Computed values

GdRu3B2 (P6/mmm) / r2SCAN / elastic tensor component C$_{11}$: 356 GPa / elastic tensor component C$_{12}$: 200 GPa / elastic tensor component C$_{13}$: 141 GPa / elastic tensor component C$_{33}$: 389 GPa / elastic tensor component C$_{44}$: 113 GPa
Ti$_{6}$CN$_{3}$ (P2$_{1}$/m, #11) / r2SCAN / mean Ti Bader volume: 10.6 Å3 / mean C Bader volume: 13.3 Å3 / mean N Bader volume: 11.5 Å3
ZnRhCoTi (F-43m, #216) / r2SCAN / Drude plasma energy ħΩ_p: 2.62 eV / RMS Fermi velocity: 3.88 ×10⁵ m/s / ρ$_{0}$ × λ: 30.2 ×10⁻¹⁶ Ω m²
Co$_{5}$Ca$_{6}$O$_{15}$ (C2, #5) / r2SCAN+U / mean Ca Bader volume: 11.7 Å3 / mean Co Bader volume: 6.9 Å3 / mean O Bader volume: 12.6 Å3
Na2MgGeO4 (Pc) / r2SCAN shifted to the HSE06 gap / E$_{onset}$ (direct absorption, α = 1/μm): 5.49 eV / calculated absorption edge offset above E$_{g}$: 0.32 eV / E$_{onset}$ (direct absorption, α = 10/μm): 5.93 eV / α at 589 nm (direct transitions only): 0.00 per μm / ideal solar cell efficiency for a 0.5 μm thick absorber with direct absorption only: 0.0 %
La2MnPd3Sn4 (P-4m2) / r2SCAN / max. atomic-sphere spin moment m$_{s}$: 4.06 μB
NaCHN$_{4}$·H$_{2}$O (Pmma, #51) / HSE06 / calculated E$_{g}$^dir: 6.08 eV / calculated E$_{gap}$ with SO coupling: 6.08 eV
Ti5S8 (Pm) / r2SCAN+rVV10 / ρλ along the worst axis: 616 ×10⁻¹⁶ Ω m²
PuY$_{3}$Li$_{4}$Te$_{8}$ (R-3m, #166) / r2SCAN+rVV10 / μ$_{0M}$: 0.13 T
PrKP$_{4}$O$_{12}$ (C2/c, #15) / r2SCAN / oxygen 2p occupation number per atom: 5.0 / occupied O 2p band centre relative to the VBM: -2.80 eV
Zn$_{5}$Pd$_{2}$Sr (Immm, #71) / r2SCAN / spectral extent of optical hyperbolicity: 0.00 eV / mean imaginary dielectric constant ε₂ due to interband transitions at wavelengths of 800 to 2500 nm: 52
ZnHgS$_{2}$ (Pmn2$_{1}$, #31) / r2SCAN / a-axis hole effective mass: 0.29 m₀ / c-axis hole effective mass: 1.1 m₀ / effective hole mass parallel to b: 25 m₀